Calculated properties

Crystal; System; Functional; Remark; Result
gas-phase dissociation Ru(allyl)I(CO)3⁺ → Ru(allyl)(CO)3⁺ + I; -; ωB97M-V//ωB97X-D3(BJ); not checked against measurements; fragmentation energy at 0 K 1.10 eV
low-density amorphous InGaZnO4 (4.75 g/cm³); "O atom (bonded to 1 In and 3 Zn; 3.86 Å from the defect) at interstitial H (charge -1; as a hydroxyl; nearest metals Zn at 2.4 Å, In at 2.5 Å, Zn at 2.5 Å, Zn at 2.9 Å and Ga at 3.1 Å)"; HSE06 on r2SCAN geometries; "such values missed their lab check; a learned potential made the glass; metals trap two of the electrons, and in HSE06 such forms are almost never as stable as charge +1"; oxygen-17 quadrupolar coupling C_Q -3.70 MHz
Cl-substituted anatase TiO2(101), with 7.8 O/nm² of the initially bare surface replaced by 2 Cl per O; 1.16 nm² cell; r2SCAN+rVV10; a rebuilt layer, which a real surface needn't reach; "mean Bader charge before the modification, lifted surface Ti bonded to 2 Cl of the added atoms 2.30 e; mean Bader charge after the modification, lifted surface Ti bonded to 2 Cl of the added atoms 2.25 e; mean bond length before surface treatment for the retained back bonds to oxygen of a lifted surface titanium atom binding 2 added Cl 1.967 Å; Ti–O bond length following modification, averaged over the intact back bonds of raised surface Ti bonded to 2 added Cl 1.939 Å"
zb-Al0.75Sc0.25N:Ti with Ti on 12.5% of cation sites and compensating cation vacancies on 4.17%; stress-free, one quasi-random Al28Sc12Ti6N48 cell; r2SCAN+rVV10; -; V per cation 23.30 Å3
anatase TiO2 with 2 Sc for Ti and 1 O vacancy in 8 formula units; lowest arrangement found, stress-free, space group P1; r2SCAN+rVV10; "not checked against measurements; the anatase cell is probably only metastable; the anatase cell is partly reconstructed"; "average distance from Ti to its bonded neighbors 1.900 Å; Ti effective coordination number 4.8; average distance from Sc to its bonded neighbors 2.108 Å; Sc effective coordination number 6.2"
GaAs(110) (clean surface); "surface Ga atom (bonded to 3 As, and to Cl of the adsorbate; 0.5 Å below the adsorbate-free surface's top heavy atom) beside intact adsorbed HfCl4, coverage 0.74 per nm²"; r2SCAN ΔSCF on r2SCAN+rVV10 geometries; its lab check passed, but had no case like this; "Ga 2p3/2 relative binding energy (substrate line set to zero) 0.22 eV; initial-state contribution to the substrate-referenced gallium 2p3/2 binding-energy shift -0.03 eV; core-hole screening contribution to the Ga 2p3/2 BE shift relative to the substrate signal 0.25 eV"
D022 Al3Ti(112) / 4 atomic planes of hcp Ru(0001) / D022 Al3Ti(112) junction; listed from the bottom up, matched at 3:13:3 surface cells, strained by up to 2.6%, each crystal's close-packed rows turned from the last one's by 19° then 19°, the two leads twinned; RPBE; "the same calculation in r2SCAN missed its lab check; an idealized interface"; work of adhesion Wad between the Ru layer and the top Al3Ti layer 3.48 J m-2
gas-phase reaction GaMe2(NCO) → GaMe2 + NCO; -; a collision-limit estimate on ωB97M(2)//PBE0-D3(BJ); not checked against measurements; "log10(k∞,max/s⁻¹) at 200 °C -32.7; log10(k∞,max/s⁻¹) at 300 °C -23.8; log10(k∞,max/s⁻¹) at 400 °C -17.6"
non-crystalline In–Ga–Zn oxide with [In]:[Ga]:[Zn] = 4:2:3; Zn atom (bonded to 4 O at 1.98 to 2.02 Å), defect-free, quenched sample 4; r2SCAN with semicore states; "such values missed their lab check; a learned potential made the glass"; nuclear quadrupole coupling constant C_Q of ⁶⁷Zn 16.6 MHz
slab model of the orthorhombic Pca21 ZrO2 (101) surface (free-standing, 4 cation layers); polar axis c, with 3 H2O taken up on each face and 1 × (H⁺ taken off on the positive face and H⁺ added on the negative face) per 37 Å² cell; HSE06 on r2SCAN+rVV10 geometries; "not checked against measurements; sensitive to the arrangement of H"; "vacuum level difference between the polar faces (positive minus negative) -0.33 eV; ionization potential change ΔI compared with the bare slab (bulk valence band top to vacuum level, both faces averaged) -0.59 eV"
gas-phase dissociation Ti(NHMe)(OMe)3 → Ti(NHMe)(OMe)2 + OCH3; -; r2SCAN-D4//ωB97X-D3(BJ); not checked against measurements; bond dissociation energy at 0 K 4.10 eV
monolayer Cl-terminated Si(111) (one Cl per top Si atom) after uptake of a further 6.9 Cl atoms per nm²; removal of one surface atom as SiCl3(g), 1.15 nm² cell; RPBE//r2SCAN+rVV10; "not checked against measurements; a rebuilt layer, which a real surface needn't reach; an upper bound"; energy of removal at the most favourable site found, using surface ligands where any are needed 0.70 eV
amorphous SiO2 film surface with an areal OH density of 4.1/nm²; "reaction O-[C3H9Si]* + InMe3 → O-InMe2* + [C3H9Si]Me (InMe3 = trimethylindium) at a full inhibitor layer of (dimethylamino)trimethylsilane (bound by SiMe3(NMe2) + H* → SiC3H9* + C2H7N; 2.8 per nm²), less one molecule per cell,, 1.45 nm² cell"; ωB97M-V//r2SCAN+rVV10; "not checked against measurements; one patch of a glass that a learned potential made; the slab has a lower form"; "TS energy relative to separated reactants 1.41 eV; activation barrier relative to the adsorbed state 2.15 eV; reaction energy with the products still adsorbed, referenced to the separated reactants -0.46 eV; E(separated products) − E(separated reactants) 0.15 eV"
Ta in place of one Al atom 2.1 Å below the Al/Ni-terminated NiAl(110) surface; -; RPBE on rescaled rev-vdW-DF2 geometries; the same calculation in rev-vdW-DF2 missed its lab check on pure metals; "substitutional energy of Ta at the Al site (μ_Ta and μ_Al from the pure solids) 0.96 eV; solute segregation energy (zero at the corresponding site 4.2 Å deep, negative where this site is more stable) -0.32 eV"
hydroxyl-covered wurtzite-type ZnO(0001) bearing 5.6 bridge-bonded OH groups per square nanometer; "surface O atom (bonded to H and Zn, and to Hf of the adsorbate; donating an H bond to O; 0.6 Å above the adsorbate-free surface's top heavy atom) beside the adsorbed product of the step O-H* + HfCl4 → O-HfCl3* + HCl, coverage 0.92 per nm²"; r2SCAN on r2SCAN+rVV10 geometries; "the slab has an unscreened polarization field; the product may have lower forms"; "ground-state Bader charge of O -1.32 e; QTAIM charge of O in the presence of the core hole, including the hole's charge -0.80 e"
amorphous In-Zn-O with In:Zn = 5:1; "O atom (neighbours In at 2.05 Å (which has 4 O), In at 2.06 Å (6 O), In at 2.07 Å (6 O); 2.53 Å from the defect) at interstitial H (charge -1; as H on metal; nearest metals Zn at 1.6 Å, In at 1.9 Å, In at 2.9 Å, Zn at 3.1 Å and In at 3.5 Å)"; HSE06 ΔSCF on r2SCAN geometries; "not checked against measurements; a learned potential made the glass; usually not the lowest form at this charge; without the cell's charged background, about 0.2 eV higher per unit of positive charge"; core-electron binding energy shift ΔCEBE of O 1s from the O mean in the defect-free film -0.51 eV